In₄BAs₂PSb₂ (space group Cm), (001)-plane biaxial strain: -2.4% | DFT-LDA | volume 25 Å³ per atom
TlGeSbCl₆ (space group P312), lattice fixed to that of TlGeSbBr₆ | OFR2 | calculated smallest direct gap 2.706 eV
lanthanum titanium aluminum germanide LaTiAlGe₂ (space group I4̄m2) | HSE06 hybrid DFT (remark: doubtful: it includes the strain energy of another functional's geometry) | formation energy -0.7 eV per atom
magnesium beryllium mercury telluride Mg₂BeHg₃Te₆ (space group P3m1) | PET-OMat-S (machine-learned potential) | bulk modulus 36 GPa
L11 PtCu (space group R3̄m), under an applied pressure of 9 GPa | r2SCAN meta-GGA | lattice constant a 2.684 Å | lattice constant c 12.61 Å | density 16.38 g/cm³ | mean distance to the nearest neighbour 2.611 Å | shortest distance from Pt to its first shell of neighbours 2.611 Å | longest distance from Pt to its first shell of neighbours 2.684 Å [experiment: PtCu (L1_1 (rhombohedral, ordered), R-3m) at ambient pressure: a = 2.7, c = 12.9 Å; PtCu (rhombohedral mineral, R-3m) at ambient pressure: density = 15.63 g/cm³ (calculated from X-ray cell)]
ScAl2 (space group P63/mmc) | PET-OMat-S (machine-learned potential) | volume 18 Å³ per atom
lutetium tantalum nitride LuTaN₂ (space group P6₃/mmc) | DFT (PBEsol) | density of states within about 0.2 eV of the Fermi level 0.024 states/eV per atom
Sb2PS2 (space group C2/m) | r2SCAN+SOC | hole mass (harmonic mean over directions) 0.427 m_e
B4P2AsSb (space group P-4m2) | DFT (PBEsol) | lowest optical phonon at the zone centre (negative if imaginary) 125.5 cm⁻¹
calcium indium manganese fluoride CaInMnF₆ (space group P312) | DFT (PBEsol) | lattice constant a 5.662 Å
L12 PtAu₃ | DFT (PBEsol) | volume 16 Å³ per atom
V3MoSi2 (space group Fmm2) | HSE06 hybrid DFT | density of states within about 0.2 eV of the Fermi level 0.517 states/eV per atom
nickel boride Ni₂B (space group I4/mcm), (001)-plane biaxial strain: +1% | HSE06 hybrid DFT | lowest optical phonon at the zone centre (negative if imaginary) 133.8 cm⁻¹
indium gallium titanium nitride In₂Ga₂TiN₅ (space group R3m), lattice fixed to that of In₂Ga₂AlN₅ | DFT (PBEsol) | net magnetic moment 0.1 μB per atom
intermetallic Zr₂AgAl₂ (space group P4/mbm) | N12 | density of states within about 0.2 eV of the Fermi level 0.463 states/eV per atom
Zr₄In₂BN (space group P3̄m1) | DFT-LDA | density of states within about 0.2 eV of the Fermi level 0.431 states/eV per atom
zirconium hafnium aluminum carbide ZrHfAlC (space group P3̄m1) | MACE-MPA-0 (machine-learned potential) | volume 17 Å³ per atom
SrLa₂S₂H₄ (space group I4/mmm) | r2SCAN+D3(BJ)-ATM | formation energy -1.5 eV per atom
Sr₂Zn₂Sb₂O (space group P6₃/mmc) | DFT (PBEsol) | calculated band gap 0.5 eV
CsInCl2 (space group R-3m), on the lattice of CsInBr2 | DFT (PBEsol) | lowest optical phonon at the zone centre (negative if imaginary) -30.09 cm⁻¹ | mean electronic relative permittivity 3.189 | long-wavelength refractive index (mean over directions) 1.786 | birefringence (extraordinary less ordinary index) -0.065
ZnN2F2 (space group C2/m) | rVV10 | calculated smallest direct gap 4.485 eV
Nb8Ag3Pd (space group C2/m) | MACE-MPA-0 (machine-learned potential) | shear modulus (Hill average) 58.63 GPa | Young's modulus (Hill average) 156.6 GPa | highest zone-centre vibration of the computed cell 198.3 cm⁻¹ | energy of mixing from Nb2Pd and Nb2Ag in the Fmmm structure 7.278 meV/atom | Poisson's ratio (Hill average) 0.335 | longitudinal speed of sound in a polycrystal 5.083 km/s
Mg₂Cd₃SeTe₄ (space group R3m), (101̄0)-plane biaxial strain: +2.4% | r2SCAN meta-GGA | volume 34 Å³ per atom
BaPbF₂Br₂ (space group P4mm) | DFT (PBEsol) | volume 23 Å³ per atom
AuCuInGaTe₂Se₂ (space group P1) | WC | calculated band gap 0.0 eV
intermetallic HfPt₂Au (space group I4/mmm) | DFT (PBEsol) | bulk modulus 230 GPa
CsAgPo (space group P4/nmm) | PET-MAD-S 1.6 (machine-learned potential) | lowest optical phonon at the zone centre (negative if imaginary) 19.32 cm⁻¹
Al5P2AsSb2 (space group R3m), -2% biaxial strain in the (0001) plane | HISS+SOC | calculated smallest direct gap 1.420 eV | energy relative to the unstrained cell 10.21 meV/atom | mean in-plane stress, positive in tension -3.499 GPa
niobium tantalum carbide NbTa₅C₆ (space group P3̄m1) | DFT (PBEsol) | volume 11 Å³ per atom
V5Ru (space group Cmmm) | DFT (PBEsol) | bulk modulus 228 GPa
SnSiGe₃ (space group C2/m) | SCAN (remark: doubtful: it includes the strain energy of another functional's geometry) | formation energy 0.1 eV per atom
L12 PtPd₃ (space group Pm3̄m), (001)-plane biaxial strain: -1% | optB86b-vdW | lowest optical phonon at the zone centre (negative if imaginary) 133.1 cm⁻¹